First-principles data

Formula  Space group  Case  measured  Theory  Remark  Surface energy σ [J/m2]
ordered Zr₀.₅Ti₀.₅Ge  Amm2, No. 38  (010)-oriented surface, 3.9 Å film  -  DFT-PBEsol  doubtful: it includes the strain energy of another functional's geometry  1.86
double perovskite Ba₂CaMoO₆  -  (110)-oriented surface, 11.8 Å film  -  PET-OMAD-S (machine-learned potential)  -  0.92
monoclinic hafnium oxide  P2₁/c, No. 14  (010)-oriented surface, 10.3 Å film  -  DFT (LDA)  doubtful: it includes the strain energy of another functional's geometry  3.07
WC-type molybdenum phosphide  -  (11-20)-oriented surface, 9.6 Å film  -  DFT-PBE  doubtful: it includes the strain energy of another functional's geometry  2.42
HfMo  Cmmm, No. 65  (010)-oriented surface, 14.7 Å film  -  DFT-PBEsol  doubtful: it includes the strain energy of another functional's geometry  1.81
B27 titanium monosilicide  -  (001)-oriented surface, 5.0 Å film  -  RPBE  doubtful: it includes the strain energy of another functional's geometry  2.28
θ-TaN  P-6m2  (11-20) surface, 7.3 Å film  -  DFT-PBE  -  3.18
NbReSi  P-62m  (10-10) surface, 17.9 Å film  -  AM05  doubtful: it includes the strain energy of another functional's geometry  3.00
CoSiTi  Pnma, No. 62  (100)-oriented surface, 12.1 Å film  -  DFT-PBEsol  -  2.95
θ-alumina  C2/m, No. 12  (100)-oriented surface, 5.8 Å film  Al2O3 (phase not stated): mean surface energy 0.905 J/m² (face)  DFT (LDA)  doubtful: it includes the strain energy of another functional's geometry  0.92
dhcp aluminum  -  (10-10)-oriented surface, 12.4 Å film  Al (phase not stated): mean surface energy 1.08 J/m² (at melting point)  PBE+D3(BJ)  -  1.23
As₃Ga₂In  Cmc2₁, No. 36  (110)-oriented surface, 12.0 Å film  -  PBE+D3(BJ)  doubtful: it includes the strain energy of another functional's geometry  0.65